HSE06-D3(BJ)//r²SCAN+rVV10 predicts that the reaction O-H* + Ru(cymene)(chd) → O-Ru(cymene)(chd·H)* (Ru(cymene)(chd) = (1,3-cyclohexadiene)(p-cymene)ruthenium) at a full inhibitor layer of acetic acid (bound by AcOH + OH* → C2H3O2* + H2O; 0.7 per nm²) on methylated amorphous SiO2 with 2.8 Si-CH3/nm² and 1.4 OH/nm² (model of SiOCH) (supercell area of 1.45 nm²) (remark: not checked against measurements; from a constrained structure, not a true saddle; one patch of a glass that a learned potential made; the slab may have a lower form) has a transition-state energy (relative to the separated reactants) of 1.22 eV, an activation barrier (from the adsorbed state) of 2.10 eV and a shift of the transition-state energy by the inhibitor (inhibited less uninhibited surface, each at its best site) of 1.21 eV.
r²SCAN gives an O atom (bonded to 3 In, 1 Ga and 1 Zn; 3.94 Å from the defect) at an O vacancy (charge +2; the missing O was bonded to 1 In, 1 Ga and 2 Zn; nearest metals Zn at 1.9 Å, Ga at 2.1 Å, Zn at 2.5 Å, In at 3.0 Å and Ga at 3.1 Å) in InGaZnO4 in the amorphous phase (remark: such values missed their lab check; a learned potential made the glass) a quadrupole coupling C_Q of ¹⁷O of 2.20 MHz and a field-gradient asymmetry η of 0.39.